Formula & Symmetry & Case & Functional & Average distance from Na to its 2 nearest neighbors [Å] \\
\hline
orthorhombic Ag1 Na1 O1 & Pmmm, No. 47 & 1 + 1 superlattice & r²SCAN & 2.367 \\